vdW-DF2 gives a trigonal Ga3BN3P(11-20) slab in P3m1, #156 (6.4-Å-thick slab) an ionization potential of 5.67 eV.